Simulation summary

reaction MoOCl3(g) + Al(CH3)3(g) → Mo(s) + AlCl3(g) + CO(g) + 1/2 H2(g) + 2 CH4(g) by ωB97M-V with measured sublimation enthalpies (remark: this method missed its lab check) → ΔH$_{rxn}$(298 K) -3.51 eV
the reaction TiCl4(g) + 14/3 Al(CH3)2Cl(g) + 7/2 H2(g) → TiAl(s) + 7/3 Al(CH3)Cl2(g) + 4/3 AlCl3(g) + 7 CH4(g) by CCSD(T) with measured sublimation enthalpies and rev-vdW-DF2's formation energy of the solid → ΔH$_{rxn}$(298 K) -4.49 eV
reaction CoCp(CO)2(g) + 2 Al(C2H5)3(g) → CoAl(s) + Al(C2H5)2Cp(g) + 2 C2H4(g) + 2 C2H6(g) + 2 CO(g) by ωB97M(2) with measured sublimation enthalpies and rev-vdW-DF2's formation energy of the solid (remark: the same calculation in ωB97M-V missed its lab check) → ΔH$_{rxn}$(298 K) 1.72 eV
rhodium growth reaction Rh(CH$_2$CHCH$_2$)(CO)$_2$(gas) + 1/4 H$_2$O(gas) → Rh(solid) + 11/12 CH$_3$CHCH$_2$(gas) + 9/4 CO(gas) by ωB97M-V with measured sublimation enthalpies (remark: this method missed its lab check) → ΔH$_{rxn}$(298 K) -0.14 eV